First-principles data

Formula; Space group; System; Functional; Lowest optical phonon at the zone centre (negative if imaginary) [cm⁻¹]
ZrSiS; P4/nmm; -2.4% biaxial strain in the (001) plane; MACE-MPA-0+D3(BJ) (machine-learned potential); 150.9